First-principles data

| Crystal | Case | Functional | Remark | Co-adsorption energy of both molecules before reaction (negative if bound) [eV] | Reaction energy (from the separated reactants to the separated products) [eV] | Reaction energy (from the separated reactants to the adsorbed products, before desorption) [eV] |
|---|---|---|---|---|---|---|
| α-quartz SiO2(10-10) at 7.6 vicinal silanol groups/nm² | etch step (*O)3Si(OH) + HF(g) + HF(g) → (*O)2SiF(OH) + *OH + HF(g) (HF breaking the Si-O back bond, with a second HF as the proton's relay), 1.31 nm² cell | HSE06-D3(BJ)//r²SCAN+rVV10 with a CCSD(T) cluster correction | not checked against measurements | -1.05 | 1.58 | 0.91 |